At the DFT (PBEsol) level, a (010)-oriented surface of silver copper sulfide (AgCuS) (Cmcm, #63) (thickness t = 13.5 Å) shows an IP of 4.84 eV. According to DFT-LDA, a Fe-on-Cu substitution in a sheet of CuC$_2$N$_2$S$_2$ (substitution level 1/5) (remark: not the ground state) has a substitution energy of -1.65 eV.